First-principles data

With DFT-r2SCAN, we obtain for the (010) surface of Ni4Nb2O9 (Pbcn) (slab: large) a r2SCAN-calculated fluorine adsorption energy ΔE_F of -0.899 eV.